Computed values

At the PBEsol level, the band of the C-C stretch of CH bonded to two C and Ru (the lower in wavenumber of 2 such; one mode per cell) at the reacting site after the step O-H* + RuCpEt(CO)2 → O-Ru(C5H5)(CO)2* + C2H6 on hydroxylated α-cristobalite SiO₂(101) (single silanols, 4.9 OH/nm²) (1.6 nm² surface cell) (remark: not checked against measurements; the product may have lower forms) shows an infrared intensity (per cell, field normal to the surface) of 2.5 km/mol.

At the rev-vdW-DF2 level, the band of the antisymmetric stretch of H bonded to Mo and Si (mixed with the symmetric stretch of H bonded to Mo and Si; the lower in wavenumber of 2 such; one mode per cell) at the reacting site before the step SiH2Cl* → SiH2* + Cl* (earlier: SiH2Cl2 dissociates at its bond to Cl) on pristine Mo(110) (1.1 nm² surface cell) (remark: not checked against measurements) shows an infrared intensity (per cell, field normal to the surface) of 1.6 km/mol.

At the rev-vdW-DF2 level, the band of the umbrella of SiH3 bonded to Si (mixed with the umbrella of SiH3 bonded to Ge; one mode per cell) at the reacting site after the step Si2H6(g) → SiH3* + SiH3* (at two bonded surface atoms (bare Si and bare Ge)) on H-terminated Si(110) (apart from the reaction site) (1.3 nm² surface cell) (remark: not checked against measurements; the product may have lower forms) shows an infrared intensity (per cell, field normal to the surface) of 150 km/mol.

According to rev-vdW-DF2, the band of the bend of NH bonded to two Si (mixed with the antisymmetric Si-N stretch of NH bonded to two Si; the 2nd highest in wavenumber of 3 such; one mode per cell) at the reacting site after the step N-H* + HfBr4 → N-HfBr3* + HBr on β-Si₃N₄(0001) surface terminated with 6.0 NH₂ and 6.0 NH per nm² (1.5 nm² surface cell) (remark: not checked against measurements; the product may have lower forms) has an infrared intensity (per cell, field normal to the surface) of 11 km/mol.

According to rev-vdW-DF2, the band of the skeletal bend at CH bonded to two C and Ru (mixed with the antisymmetric Ru-C stretch of CH bonded to two C and Ru; the 3rd highest in wavenumber of 4 such; 2 modes per cell) at the reacting site after the step RuCp2 → C10H9Ru* + H* (RuCp2 dissociates at a C-H bond of a ring) on pristine Ru(0001) (1.0 nm² surface cell) (remark: not checked against measurements; the product may have lower forms) has an infrared intensity (per cell, field normal to the surface) of 0.1 km/mol.

At the rev-vdW-DF2 level, the band of the O-H stretch of OH bonded to Ga (one mode per cell) at the reacting site after the step O-SiH2(NEt2)* + H2O → O-SiH2(OH)* + HNEt2 (earlier: SiH2(NEt2)2 binds at O-H and loses NEt2 as HNEt2) on amorphous InGaZnO₄ surface with 6.9 OH groups per nm² (1.2 nm² surface cell) (remark: not checked against measurements; one small patch, and a learned potential made the glass; the product may have lower forms) shows an infrared intensity (per cell, field normal to the surface) of 0.0 km/mol.

According to PBEsol, the band of the bend of OH bonded to three La (one mode per cell) at the reacting site after the step O-H* + SiMe3(NMe2) → O-SiMe3* + HNMe2 on hydroxylated hexagonal La₂O₃(0001) surface with 10.0 OH/nm² (1.2 nm² surface cell) (remark: not checked against measurements; one of several forms of this termination; the product may have lower forms) has an infrared intensity (per cell, field normal to the surface) of 3.4 km/mol.

According to rev-vdW-DF2, the band of the antisymmetric deformation of CH3 bonded to Si (mixed with the antisymmetric deformation of CH3 bonded to N; umbrella of CH3 bonded to N; 5 modes per cell) at the reacting site after the step SiMe3* → SiMe2* + Me* (earlier: SiMe3(NMe2) dissociates at its bond to NMe2) on pristine Ir(111) (1.0 nm² surface cell) (remark: not checked against measurements; the product may have lower forms) has an infrared intensity (per cell, field normal to the surface) of 1.2 km/mol.